zinc-blende MgSe (No. 216) by the study of doping limits (r2SCAN+rVV10, against HSE06's band edges) → p-type doping limit above the VBM 0.41 eV, depth of the n-type pinning level below the bottom of the conduction band -0.70 eV
CuMgInTe3 (I-42d) by the study of doping limits (r2SCAN, against HSE06's band edges) → p-type doping limit above the VBM 0.35 eV, depth of the n-type pinning level below the bottom of the conduction band 0.37 eV, larger of the doping-limit offsets EC − E_lim(n) and E_lim(p) − EV 0.37 eV
PbGeB2O6 (No. 148) by the study of doping limits (r2SCAN, against HSE06's band edges) → p-type doping limit above the VBM 1.03 eV
YScO4 (No. 8) by the study of doping limits (r2SCAN, against HSE06's band edges) → p-type doping limit above the VBM 0.22 eV
GaCuTeS (No. 9) by the study of doping limits (r2SCAN+rVV10, against HSE06's band edges) → p-type doping limit above the VBM -0.25 eV, depth of the n-type pinning level below the bottom of the conduction band 0.74 eV
Bi2SeS2 (No. 62) by the study of doping limits (r2SCAN+rVV10, against HSE06's band edges) → p-type doping limit above the VBM 0.41 eV, depth of the n-type pinning level below the bottom of the conduction band 0.10 eV, larger of the doping-limit offsets EC − E_lim(n) and E_lim(p) − EV 0.41 eV
SnZnSrSe4 (No. 43) by the study of doping limits (r2SCAN+rVV10, against HSE06's band edges) → p-type doping limit above the VBM 0.76 eV, depth of the n-type pinning level below the bottom of the conduction band 0.70 eV
InP by the study of doping limits (r2SCAN, against HSE06's band edges) → p-type doping limit above the VBM -0.42 eV, depth of the n-type pinning level below the bottom of the conduction band -0.95 eV
Cu2ZnSiTe2S2 (Fmm2) by the study of doping limits (r2SCAN, against HSE06's band edges) → p-type doping limit above the VBM -0.37 eV, depth of the n-type pinning level below the bottom of the conduction band 0.84 eV
ordered MoTe0.5Se1.5 (No. 11) by the study of doping limits (r2SCAN+rVV10, against HSE06's band edges) → p-type doping limit above the VBM -1.13 eV, depth of the n-type pinning level below the bottom of the conduction band -0.96 eV
BiTeO4 (No. 9) by the study of doping limits (r2SCAN, against HSE06's band edges) → p-type doping limit above the VBM 1.50 eV
Cu2CdGeTe2Se2 (Fmm2) by the study of doping limits (r2SCAN+rVV10, against HSE06's band edges) → p-type doping limit above the VBM -0.13 eV, depth of the n-type pinning level below the bottom of the conduction band 0.195 eV